DFT results

We ran PBEsol+D3(BJ) on B2PN (I-42d, No. 122) and found that its effective mass of electrons is 0.33 mₑ.
We ran r2SCAN+rVV10 on C10H10O4S2 (P-1, No. 2) and found that its effective mass of electrons is 1.69 mₑ.